Simulation summary

Crystal; System; Functional; Remark; Result
amorphous 3:1:1 indium-gallium-zinc oxide; "H atom (neighbours Zn at 1.74 Å (which has 3 O), In at 1.93 Å (5 O); nearest O at 2.46 and 2.49 Å) at an O vacancy holding one H (charge 0; as H on metal; the missing O was bonded to 2 In and 1 Zn; nearest metals In at 1.9 Å, Zn at 2.0 Å, In at 2.5 Å, Ga at 3.3 Å and In at 3.5 Å)"; LAK on r2SCAN geometries; "a learned potential made the glass; it may ionize in a larger cell; this form is never the stable one in HSE06"; s-like net spin within the atom's PAW radius 0.020 electrons
a-InGaZnO4 (low density, 4.75 g/cc); "H atom (neighbours Zn at 1.68 Å (which has 3 O), In at 2.13 Å (5 O); nearest O at 2.69 and 3.08 Å) at an O vacancy holding one H (charge 0; as H on metal; the missing O was bonded to 2 In and 1 Zn; nearest metals In at 2.1 Å, Zn at 2.2 Å, In at 2.4 Å, Ga at 3.1 Å and Ga at 3.8 Å)"; r²SCAN; "a learned potential made the glass; it may ionize in a larger cell; this form is never the stable one in HSE06"; s-like net spin within the atom's PAW radius 0.014 electrons
amorphous Ga-Zn-O with Ga:Zn = 1:1; "O atom (neighbours Ga at 1.85 Å (which has 4 O), Zn at 1.98 Å (4 O), Zn at 2.00 Å (3 O), Zn at 2.27 Å (5 O); 5.92 Å from the defect) at an O vacancy holding one H (charge 0; as H on metal; the missing O was bonded to 2 Ga and 1 Zn; nearest metals Ga at 1.9 Å, Ga at 2.0 Å, Zn at 3.4 Å, Ga at 3.7 Å and Ga at 3.7 Å)"; HSE06 on r2SCAN geometries; "a learned potential made the glass; this form is never the stable one in HSE06"; "s-like net spin within the atom's PAW radius 0.006 electrons; p component of the local spin magnetization in the PAW sphere 0.039 electrons"
amorphous In-Zn-O with In:Zn = 1:2; "O atom (neighbours Zn at 1.96 Å (which has 4 O), Zn at 1.98 Å (4 O), Zn at 2.01 Å (5 O), In at 2.12 Å (4 O); 3.17 Å from the defect) at an O vacancy with one H 2.0 Å away (charge 0; as H on metal; the missing O was bonded to 2 In and 2 Zn; the metals nearest to the vacant site are Zn at 1.9 Å, In at 2.0 Å, In at 2.2 Å, Zn at 3.0 Å and Zn at 3.3 Å)"; r²SCAN; "a learned potential made the glass; it may ionize in a larger cell; this form is never the stable one in HSE06"; "s-like net spin within the atom's PAW radius 0.005 electrons; p component of the local spin magnetization in the PAW sphere 0.046 electrons"
amorphous In-Zn-O with In:Zn = 1:3; "In atom (neighbours O at 2.15, 2.17, 2.17, 2.18, 2.26 and 2.37 Å; nearest metal Zn at 2.96 Å; 7.48 Å from the defect) at an O vacancy holding one H (charge 0; as H on metal; the missing O was bonded to 2 In and 2 Zn; nearest metals In at 2.0 Å, Zn at 2.1 Å, Zn at 2.3 Å, In at 2.6 Å and Zn at 2.7 Å)"; r²SCAN; "a learned potential made the glass; it may ionize in a larger cell; this form is never the stable one in HSE06"; "s-like net spin within the atom's PAW radius 0.003 electrons; p component of the local spin magnetization in the PAW sphere 0.000 electrons; d-orbital spin population in the atom's PAW sphere 0.000 electrons"
amorphous Ga-Zn oxide (Ga:Zn = 1:5); "H atom (neighbours Zn at 1.74 Å (which has 3 O), Zn at 1.80 Å (3 O), Ga at 2.15 Å (3 O); nearest O at 2.55 and 2.60 Å) at an O vacancy holding one H (charge 0; as H on metal; the missing O was bonded to 1 Ga and 2 Zn; nearest metals Ga at 1.6 Å, Zn at 1.9 Å, Zn at 1.9 Å, Zn at 2.9 Å and Ga at 3.2 Å)"; HSE06 on r2SCAN geometries; "a learned potential made the glass; it may ionize in a larger cell; this form is never the stable one in HSE06"; s-like net spin within the atom's PAW radius 0.053 electrons
amorphous Ga-Zn oxide (Ga:Zn = 2:1); "H atom (neighbours Ga at 1.63 Å (which has 4 O), Zn at 1.74 Å (3 O); nearest O at 2.62 and 2.67 Å) at an O vacancy holding one H (charge 0; as H on metal; the missing O was bonded to 2 Ga and 1 Zn; nearest metals Ga at 1.6 Å, Zn at 1.8 Å, Ga at 3.0 Å, Zn at 3.3 Å and Ga at 3.4 Å)"; r²SCAN; "a learned potential made the glass; this form is never the stable one in HSE06"; s-like net spin within the atom's PAW radius 0.000 electrons
amorphous 2:3:1 indium-gallium-zinc oxide; "In atom (neighbours O at 2.08, 2.08, 2.11, 2.12 and 2.25 Å; nearest metal Ga at 3.17 Å; 4.44 Å from the defect) at an O vacancy with one H 3.4 Å away (charge 0; as H on metal; the missing O was bonded to 2 In and 2 Ga; the metals nearest to the vacant site are In at 2.2 Å, In at 2.3 Å, Zn at 2.4 Å, In at 2.7 Å and Ga at 3.2 Å)"; LAK on r2SCAN geometries; "a learned potential made the glass; this form is never the stable one in HSE06"; "s-like net spin within the atom's PAW radius 0.003 electrons; p component of the local spin magnetization in the PAW sphere 0.002 electrons; d-orbital spin population in the atom's PAW sphere 0.001 electrons"
non-crystalline Ga2O3; "O atom (neighbours Ga at 1.82 Å (which has 4 O), Ga at 1.85 Å (3 O), Ga at 2.18 Å (5 O); 2.17 Å from the defect) at an O vacancy with one H 3.4 Å away (charge 0; as H on metal; the missing O was bonded to 3 Ga; the metals nearest to the vacant site are Ga at 2.2 Å, Ga at 2.4 Å, Ga at 2.6 Å, Ga at 3.1 Å and Ga at 3.3 Å)"; LAK on r2SCAN geometries; "a learned potential made the glass; this form is never the stable one in HSE06"; "s-like net spin within the atom's PAW radius 0.005 electrons; p component of the local spin magnetization in the PAW sphere 0.055 electrons"
amorphous Ga-Zn-O with Ga:Zn = 5:1; "Ga atom (neighbours O at 1.82, 1.83 and 1.84 Å; nearest metal Ga at 2.80 Å; 1.68 Å from the defect) at an O vacancy with one H 2.5 Å away (charge 0; as H on metal; the missing O was bonded to 2 Ga and 1 Zn; the metals nearest to the vacant site are Ga at 1.7 Å, Ga at 1.8 Å, Zn at 2.4 Å, Ga at 2.9 Å and Ga at 3.1 Å)"; LAK on r2SCAN geometries; "a learned potential made the glass; this form is never the stable one in HSE06"; "s-like net spin within the atom's PAW radius 0.027 electrons; p component of the local spin magnetization in the PAW sphere 0.067 electrons; d-orbital spin population in the atom's PAW sphere 0.020 electrons"
amorphous 2:1:1 indium-gallium-zinc oxide; "In atom (neighbours O at 2.09, 2.10, 2.10, 2.14 and 2.17 Å; nearest metal Zn at 3.02 Å; 4.47 Å from the defect) at an O vacancy holding one H (charge 0; as H on metal; the missing O was bonded to 1 In, 1 Ga and 1 Zn; nearest metals Ga at 1.7 Å, Zn at 1.9 Å, In at 2.5 Å, In at 3.7 Å and In at 3.9 Å)"; r²SCAN; "a learned potential made the glass; it may ionize in a larger cell; this form is never the stable one in HSE06"; "s-like net spin within the atom's PAW radius 0.002 electrons; p component of the local spin magnetization in the PAW sphere 0.001 electrons; d-orbital spin population in the atom's PAW sphere 0.001 electrons"
amorphous In-Ga-O with In:Ga = 1:2; "In atom (neighbours O at 2.08, 2.12, 2.19, 2.21, 2.21 and 2.45 Å; nearest metal Ga at 3.28 Å; 5.79 Å from the defect) at an O vacancy holding one H (charge 0; as H on metal; the missing O was bonded to 1 In and 2 Ga; nearest metals Ga at 1.7 Å, Ga at 1.9 Å, Ga at 3.0 Å, Ga at 3.2 Å and In at 3.3 Å)"; r²SCAN; "a learned potential made the glass; it may ionize in a larger cell; this form is never the stable one in HSE06"; "s-like net spin within the atom's PAW radius 0.004 electrons; p component of the local spin magnetization in the PAW sphere 0.001 electrons; d-orbital spin population in the atom's PAW sphere 0.001 electrons"
amorphous Ga-Zn-O with Ga:Zn = 1:2; "Zn atom (neighbours O at 1.94, 2.00, 2.05, 2.19 and 2.25 Å; nearest metal Ga at 2.75 Å; 4.49 Å from the defect) at an O vacancy (charge +1; the missing O was bonded to 2 Ga and 1 Zn; nearest metals Zn at 1.4 Å, Ga at 2.1 Å, Ga at 2.5 Å, Ga at 2.7 Å and Ga at 3.3 Å)"; LAK on r2SCAN geometries; "a learned potential made the glass; this form is never the stable one in HSE06"; "s-like net spin within the atom's PAW radius 0.003 electrons; p component of the local spin magnetization in the PAW sphere 0.002 electrons; d-orbital spin population in the atom's PAW sphere 0.001 electrons"
amorphous 2:1:3 indium-gallium-zinc oxide; "In atom (neighbours O at 2.03, 2.10, 2.30 and 2.44 Å; nearest metal In at 2.99 Å; 1.72 Å from the defect) with the most spin in its sphere at an O vacancy with one H 2.1 Å away (charge 0; as H on metal; the missing O was bonded to 2 In, 1 Ga and 1 Zn; the metals nearest to the vacant site are In at 1.7 Å, In at 1.8 Å, Ga at 2.5 Å, Zn at 2.6 Å and Zn at 3.2 Å)"; LAK on r2SCAN geometries; "a learned potential made the glass; this form is never the stable one in HSE06"; "s-like net spin within the atom's PAW radius 0.075 electrons; p component of the local spin magnetization in the PAW sphere 0.097 electrons; d-orbital spin population in the atom's PAW sphere 0.010 electrons"
amorphous 10:1:1 indium-gallium-zinc oxide; "H atom (neighbours Ga at 1.61 Å (which has 3 O); nearest O at 2.68 and 2.79 Å) at an O vacancy holding one H (charge 0; as H on metal; the missing O was bonded to 2 In and 1 Ga; nearest metals Ga at 2.1 Å, In at 2.4 Å, In at 2.8 Å, In at 3.2 Å and In at 3.5 Å)"; r²SCAN; "a learned potential made the glass; it may ionize in a larger cell; this form is never the stable one in HSE06"; s-like net spin within the atom's PAW radius 0.008 electrons
amorphous 1:2:1 indium-gallium-zinc oxide; "O atom (neighbours Ga at 1.84 Å (which has 3 O), Zn at 1.88 Å (4 O), In at 2.04 Å (6 O); 3.01 Å from the defect) at an O vacancy holding one H (charge 0; as H on metal; the missing O was bonded to 2 Ga and 1 Zn; nearest metals Zn at 1.7 Å, Ga at 1.9 Å, Ga at 1.9 Å, Ga at 3.1 Å and Zn at 3.3 Å)"; HSE06 on r2SCAN geometries; "a learned potential made the glass; it may ionize in a larger cell; this form is never the stable one in HSE06"; "s-like net spin within the atom's PAW radius 0.009 electrons; p component of the local spin magnetization in the PAW sphere 0.039 electrons"
amorphous In-Ga-O with In:Ga = 3:1; "Ga atom (neighbours O at 1.82, 1.82 and 1.95 Å; nearest metal In at 3.05 Å; 1.74 Å from the defect) with the most spin in its sphere at an O vacancy (charge +1; the missing O was bonded to 2 In and 1 Ga; nearest metals Ga at 1.7 Å, In at 2.3 Å, In at 2.4 Å, In at 3.1 Å and Ga at 3.5 Å)"; LAK on r2SCAN geometries; "a learned potential made the glass; this form is never the stable one in HSE06"; "s-like net spin within the atom's PAW radius 0.093 electrons; p component of the local spin magnetization in the PAW sphere 0.107 electrons; d-orbital spin population in the atom's PAW sphere 0.006 electrons"
amorphous 3:2:1 indium-gallium-zinc oxide; "O atom (neighbours Ga at 1.82 Å (which has 3 O), In at 2.15 Å (5 O), In at 2.20 Å (6 O); 3.65 Å from the defect) at an O vacancy holding one H (charge 0; as H on metal; the missing O was bonded to 1 In, 1 Ga and 2 Zn; nearest metals Zn at 1.9 Å, Ga at 1.9 Å, Zn at 2.4 Å, In at 2.4 Å and Ga at 2.6 Å)"; LAK on r2SCAN geometries; "a learned potential made the glass; this form is never the stable one in HSE06"; "s-like net spin within the atom's PAW radius 0.003 electrons; p component of the local spin magnetization in the PAW sphere 0.064 electrons"
amorphous In-Ga-O with In:Ga = 1:1; "In atom (neighbours O at 2.06, 2.08, 2.09, 2.13 and 2.18 Å; nearest metal Ga at 3.00 Å; 5.25 Å from the defect) at an O vacancy holding one H (charge 0; as H on metal; the missing O was bonded to 1 In and 2 Ga; nearest metals Ga at 1.8 Å, In at 2.1 Å, Ga at 2.8 Å, In at 3.5 Å and Ga at 3.7 Å)"; HSE06 on r2SCAN geometries; "a learned potential made the glass; it may ionize in a larger cell; this form is never the stable one in HSE06"; "s-like net spin within the atom's PAW radius 0.003 electrons; p component of the local spin magnetization in the PAW sphere 0.001 electrons; d-orbital spin population in the atom's PAW sphere 0.001 electrons"
amorphous In-Ga-Zn oxide (In:Ga:Zn = 1:1:4); "In atom (neighbours O at 2.11, 2.18, 2.21, 2.21, 2.22 and 2.53 Å; nearest metal Zn at 2.91 Å; 3.64 Å from the defect) at an O vacancy with one H 3.6 Å away (charge 0; as H on metal; the missing O was bonded to 2 In and 2 Zn; the metals nearest to the vacant site are In at 1.9 Å, In at 2.2 Å, Zn at 2.3 Å, Zn at 2.5 Å and In at 3.5 Å)"; HSE06 on r2SCAN geometries; "a learned potential made the glass; it may ionize in a larger cell; this form is never the stable one in HSE06"; "s-like net spin within the atom's PAW radius 0.001 electrons; p component of the local spin magnetization in the PAW sphere 0.001 electrons; d-orbital spin population in the atom's PAW sphere 0.000 electrons"
amorphous 3:1:2 indium-gallium-zinc oxide; "H atom (neighbours In at 1.93 Å (which has 5 O), In at 2.05 Å (4 O); nearest O at 2.56 and 2.58 Å) at an O vacancy with one H 2.2 Å away (charge 0; as H on metal; the missing O was bonded to 2 In and 1 Ga; the metals nearest to the vacant site are Ga at 1.7 Å, In at 2.0 Å, In at 2.4 Å, Ga at 3.4 Å and Zn at 3.5 Å)"; LAK on r2SCAN geometries; "a learned potential made the glass; this form is never the stable one in HSE06"; s-like net spin within the atom's PAW radius 0.029 electrons
amorphous In-Ga-Zn oxide (In:Ga:Zn = 1:3:2); "H atom (neighbours Ga at 1.55 Å (which has 3 O); nearest O at 2.48 and 2.49 Å) at an O vacancy with one H 3.9 Å away (charge 0; as H on metal; the missing O was bonded to 2 Ga and 1 Zn; the metals nearest to the vacant site are Zn at 1.4 Å, Ga at 1.9 Å, Ga at 2.3 Å, Zn at 3.1 Å and Zn at 3.7 Å)"; r²SCAN; "a learned potential made the glass; this form is never the stable one in HSE06"; s-like net spin within the atom's PAW radius 0.000 electrons
amorphous 1:3:6 indium-gallium-zinc oxide; "In atom (neighbours O at 2.06, 2.11, 2.16, 2.17 and 2.33 Å; nearest metal Ga at 3.11 Å; 4.69 Å from the defect) at an O vacancy holding one H (charge 0; as H on metal; the missing O was bonded to 2 Ga and 2 Zn; nearest metals Zn at 2.0 Å, Zn at 2.1 Å, Ga at 2.1 Å, Ga at 2.3 Å and Zn at 3.1 Å)"; HSE06 on r2SCAN geometries; "a learned potential made the glass; this form is never the stable one in HSE06"; "s-like net spin within the atom's PAW radius 0.004 electrons; p component of the local spin magnetization in the PAW sphere 0.003 electrons; d-orbital spin population in the atom's PAW sphere 0.001 electrons"
amorphous In-Ga-Zn oxide (In:Ga:Zn = 1:4:1); "In atom (neighbours O at 2.05, 2.06, 2.06, 2.27 and 2.57 Å; H at 2.20 Å; nearest metal Ga at 3.18 Å; 2.2 Å from the defect) at an O vacancy holding one H (charge 0; as H on metal; the missing O was bonded to 1 In and 2 Ga; nearest metals Ga at 1.7 Å, Ga at 1.9 Å, In at 2.4 Å, Ga at 3.4 Å and Zn at 3.5 Å)"; r²SCAN; "a learned potential made the glass; it may ionize in a larger cell; this form is never the stable one in HSE06"; "s-like net spin within the atom's PAW radius 0.009 electrons; p component of the local spin magnetization in the PAW sphere 0.009 electrons; d-orbital spin population in the atom's PAW sphere 0.003 electrons"
amorphous In-Ga-O with In:Ga = 1:5; "Ga atom (neighbours O at 1.86, 1.91, 2.02 and 2.07 Å; nearest metal Ga at 2.82 Å; 1.81 Å from the defect) with the most spin in its sphere at an O vacancy with one H 3.3 Å away (charge 0; as H on metal; the missing O was bonded to 3 Ga; the metals nearest to the vacant site are Ga at 1.4 Å, Ga at 1.8 Å, Ga at 2.2 Å, Ga at 3.2 Å and Ga at 3.6 Å)"; LAK on r2SCAN geometries; "a learned potential made the glass; this form is never the stable one in HSE06"; "s-like net spin within the atom's PAW radius 0.094 electrons; p component of the local spin magnetization in the PAW sphere 0.095 electrons; d-orbital spin population in the atom's PAW sphere 0.012 electrons"
amorphous In-Ga-Zn oxide (In:Ga:Zn = 1:1:2); "O atom (neighbours Ga at 1.82 Å (which has 3 O), Zn at 1.87 Å (4 O), Zn at 1.95 Å (4 O); 3.23 Å from the defect) at an O vacancy with one H 3.4 Å away (charge 0; as H on metal; the missing O was bonded to 1 Ga and 3 Zn; the metals nearest to the vacant site are Zn at 1.8 Å, Ga at 1.8 Å, Zn at 2.9 Å, Zn at 3.4 Å and Zn at 3.4 Å)"; r²SCAN; "a learned potential made the glass; this form is never the stable one in HSE06"; "s-like net spin within the atom's PAW radius 0.006 electrons; p component of the local spin magnetization in the PAW sphere 0.091 electrons"
amorphous 5:1:6 indium-gallium-zinc oxide; "O atom (neighbours Zn at 2.02 Å (which has 4 O), In at 2.05 Å (4 O), In at 2.07 Å (4 O); 2.67 Å from the defect) at an O vacancy (charge +1; the missing O was bonded to 2 In and 2 Zn; nearest metals Zn at 2.1 Å, In at 2.1 Å, Zn at 2.2 Å, In at 2.3 Å and Ga at 3.7 Å)"; HSE06 on r2SCAN geometries; "a learned potential made the glass; the structure isn't a minimum in HSE06; it may ionize in a larger cell; this form is never the stable one in HSE06"; "s-like net spin within the atom's PAW radius 0.012 electrons; p component of the local spin magnetization in the PAW sphere 0.101 electrons"